Computed values

PET-MAD-S 1.6 (machine-learned potential) run on Hg3PSb (space group Pmm2) finished: atomic volume = 27.5 Å3/atom
DFT (PBEsol) run on CoNbO4 (space group Cmmm) finished: formation energy from the elements = -1.99 eV/atom
r2SCAN meta-GGA run on YInF6 (space group P4/mmm) (remark: doubtful) finished: harmonic average of the effective mass of holes over crystal directions = 3.588 mₑ
PET-OMat-S (machine-learned potential) run on GeSi3 (space group P3m1), biaxially strained by -2.4% in the (0001) plane finished: lowest optical phonon frequency at Γ (imaginary shown as negative) = 87.51 cm-1